Compound  Functional  Remark  Activation energy relative to the separately adsorbed reactants [eV]
the reaction MoCp(CO)2(NO)* + O* → Mo(cyclo[CCHCHCHCH])(CO)2(NO)* + OH* on Mo(321)  optB88-vdW//rev-vdW-DF2  the same calculation in rev-vdW-DF2 missed its lab check  2.12
surface step NH$_3$* + F* → NH$_2$* + HF* on the (0001) face of cobalt  optB88-vdW//rev-vdW-DF2  the same calculation in rev-vdW-DF2 missed its lab check  0.87
surface reaction Si$_3$H$_8$(ads) + F(ads) → SiH$_3$SiH$_2$SiH$_2$(ads) + HF(ads) on Si-terminated IrSi(011) (lattice parameters b < a < c)  optB88-vdW//rev-vdW-DF2  the same calculation in rev-vdW-DF2 missed its lab check  1.69
the reaction Rh(CH3)Cl2* + H* → RhCl2* + CH4* on Rh(111)  r2SCAN+rVV10//rev-vdW-DF2  the same calculation in rev-vdW-DF2 missed its lab check; the slab's lower magnetic state isn't used  0.70
surface step NH$_3$* + F* → NH$_2$* + HF* on the (111) face of copper  RPBE//rev-vdW-DF2  -  0.65
Cl transfer from ScCp2Cl* to Al(CH$_3$)$_2$Cl* to form ScCp2* and Al(CH$_3$)$_2$Cl$_2$* on Al/Sc-terminated Al$_3$Sc(111)  rev-vdW-DF2  this method missed its lab check; the path may rise further; only an estimate, as no saddle converged; further bonds break past the saddle; the top lies below the separated reactants or products  0.36
surface step Ru(CH$_3$)* + O* → Ru(CH$_2$)* + OH* on the (0001) face of ruthenium  RPBE//rev-vdW-DF2  -  1.70
reaction NiCp(NO)* + H* → Ni(NO)* + CpH* on Si-terminated NiSi2(111)  optB88-vdW//rev-vdW-DF2  the same calculation in rev-vdW-DF2 missed its lab check; a much lower path may exist  1.62